First-principles data

[r²SCAN] β-Si3N4, bismuth-on-silicon substitution (BiSi), N↑ − N↓ equivalent to 0 μB at q = +1 and 1 μB at q = 0 (remark: one charge is never the lowest (negative U)): mass-weighted structural difference ΔQ = (Σ m_i ΔR_i²)^½ between charge states +1 and 0 = 1.18 amu^½ Å, maximum ionic displacement between the +1 and 0 charge states = 0.12 Å
[DD-r2SCAN] monoclinic HfO2, hydrogen–zirconium defect pair (H_i–Zr_Hf), N↑ − N↓ equivalent to 0 μB at q = +1 and 1 μB at q = 0 (remark: one charge is never the lowest (negative U)): mass-weighted structural difference ΔQ = (Σ m_i ΔR_i²)^½ between charge states +1 and 0 = 1.93 amu^½ Å, maximum ionic displacement between the +1 and 0 charge states = 0.18 Å
[HISS] monoclinic ZrO2 in P2_1/c, vacancy on the oxygen sublattice (VO), O site surrounded by 3 Zr atoms averaging 2.09 Å away, m_tot(q = +1) = 1 μB, m_tot(q = 0) = 0 μB, q = 0 not in its ground-state configuration: mass-weighted structural difference ΔQ = (Σ m_i ΔR_i²)^½ between charge states +1 and 0 = 2.35 amu^½ Å, maximum ionic displacement between the +1 and 0 charge states = 0.17 Å
[HSE] diamond cubic Si in Fd-3m, vacancy of Si next to interstitial Li, net spin 2 μB at charge -1 and 1 μB at charge -2 (remark: the spin is unsure): mass-weighted structural difference ΔQ = (Σ m_i ΔR_i²)^½ between charge states -1 and -2 = 1.74 amu^½ Å, maximum ionic displacement between the -1 and -2 charge states = 0.22 Å
[HISS] alpha-quartz SiO2 in P3_221, palladium-on-silicon substitution (PdSi), N↑ − N↓ equivalent to 0 μB at q = -2 and 1 μB at q = -3 (remark: an unsure charge correction; a lower state was found): mass-weighted structural difference ΔQ = (Σ m_i ΔR_i²)^½ between charge states -2 and -3 = 10.12 amu^½ Å, maximum ionic displacement between the -2 and -3 charge states = 1.10 Å
[HISS] 4H-SiC, rhodium-on-silicon substitution (RhSi), Si_h site, net magnetic moment 0 μB when the charge is +1 and 1 μB when it is 0: mass-weighted structural difference ΔQ = (Σ m_i ΔR_i²)^½ between charge states +1 and 0 = 0.76 amu^½ Å, maximum ionic displacement between the +1 and 0 charge states = 0.11 Å
[r²SCAN] hexagonal GaN, vacancy–boron defect pair (VGa–BGa), N↑ − N↓ equivalent to 2 μB at q = -1 and 1 μB at q = -2: mass-weighted structural difference ΔQ = (Σ m_i ΔR_i²)^½ between charge states -1 and -2 = 1.35 amu^½ Å, maximum ionic displacement between the -1 and -2 charge states = 0.08 Å
[DD-r2SCAN] zinc-blende Si0.5Ge0.5 in F-43m, interstitial cobalt atom (Co_i), atomically ordered alloy, net magnetization 2 μB/cell (q = +1), 3 μB/cell (q = 0): mass-weighted structural difference ΔQ = (Σ m_i ΔR_i²)^½ between charge states +1 and 0 = 0.35 amu^½ Å, maximum ionic displacement between the +1 and 0 charge states = 0.02 Å
[HISS] β-Ga2O3 in C2/m, C on O's site, on the O site with 3 Ga neighbours at a mean 1.87 Å, net spin 0 μB at charge +2 and 1 μB at charge +1, in a metastable form at charge +2 (remark: one charge is never the lowest (negative U)): mass-weighted structural difference ΔQ = (Σ m_i ΔR_i²)^½ between charge states +2 and +1 = 3.30 amu^½ Å, maximum ionic displacement between the +2 and +1 charge states = 0.24 Å
[HISS] Ge-I, interstitial zinc atom (Zn_i), N↑ − N↓ equivalent to 1 μB at q = +1 and 0 μB at q = 0: mass-weighted structural difference ΔQ = (Σ m_i ΔR_i²)^½ between charge states +1 and 0 = 0.48 amu^½ Å, maximum ionic displacement between the +1 and 0 charge states = 0.01 Å
[HSE] ordered Hf0.5Zr0.5O2 in Pc, gallium-on-hafnium substitution (GaHf), N↑ − N↓ equivalent to 1 μB at q = -2 and 0 μB at q = -3 (remark: one charge is never the lowest (negative U); the same atoms are lower as another defect): mass-weighted structural difference ΔQ = (Σ m_i ΔR_i²)^½ between charge states -2 and -3 = 2.96 amu^½ Å, maximum ionic displacement between the -2 and -3 charge states = 0.30 Å
[DD-r2SCAN] alpha-Al2O3, rhodium-on-aluminum substitution (RhAl), N↑ − N↓ equivalent to 0 μB at q = 0 and 1 μB at q = -1: mass-weighted structural difference ΔQ = (Σ m_i ΔR_i²)^½ between charge states 0 and -1 = 1.57 amu^½ Å, maximum ionic displacement between the 0 and -1 charge states = 0.19 Å
[HSE] interstitially incorporated H close to where the SiO2 film meets the Si(001) substrate in model 3, on the a-SiO2 side, 5.6 Å from interface 1, bonds: 1 O at charge +1, 1 Si at charge -1 (remark: one site in one model; a metastable level; a lower state of another sort isn't counted; its depth differs with its charge; this method missed its lab check; includes rebonding): mass-weighted atomic displacement on charge capture or emission, ΔQ (0/-1) = 7.1 amu^½ Å
[r²SCAN] ZnGaInO4 in P2/m, zinc-on-indium antisite (ZnIn), cation-ordered structure, In site coordinated by 6 O, average distance 2.19 Å, total magnetic moment 1 μB for q = 0 and 0 μB for q = -1, metastable configuration for q = -1: mass-weighted structural difference ΔQ = (Σ m_i ΔR_i²)^½ between charge states 0 and -1 = 0.92 amu^½ Å, maximum ionic displacement between the 0 and -1 charge states = 0.06 Å